Simulation summary

Compound, Case, Functional, Remark, Result
a-SiO2 with an OH site density of 4.1 sites/nm², "(cyclopentadienyl)tris(dimethylamido)hafnium adsorbed on a full inhibitor layer of trimethoxy(propyl)silane (bound by Si(nPr)(OMe)3 + H* → SiC5H13O2* + CH4O; 2.8 per nm²), 1.45 nm² supercell, gas pressure 10 Pa", transition-state theory on rev-vdW-DF2//r2SCAN+rVV10, not checked against measurements; one patch of a glass that a learned potential made; the slab has a lower form; with estimated vibrations, "log10(equilibrium coverage) of the molecularly adsorbed species at 250 °C, as a fraction of sites and with reactions neglected -10.0"
reaction Mo(PF3)6* → Mo(PF3)5* + PF3* on Si-terminated tetragonal MoSi2(112) precovered with 15.7 Si per nm², surface cell area 1.65 nm², optB88-vdW//rev-vdW-DF2, the same calculation in rev-vdW-DF2 missed its lab check on clean surfaces' barriers; the surface itself rearranges; the layer rearranges into a lower form than its reference; the search may have missed a lower arrangement of the layer; the layer is metastable; the clean surface's cell may differ in width, ΔE_TS relative to the clean surface (gas-phase reference for both) -1.14 eV
electron-impact ion-pair formation from gas-phase TiCl4(AsH3) producing TiCl4⁻ and AsH3⁺, -, r2SCAN-D4//ωB97X-D3(BJ), not checked against measurements, thermochemical reaction threshold ΔE(0 K) 7.30 eV
gaseous Se(SMe)2, -, PBE0-D3(BJ), -, "R(Se-S), central atom-ligand 2.182 Å; intrinsic atomic orbital (IAO) charge of the central Se atom 0.08 e; Bader charge of the central Se atom 0.21 e"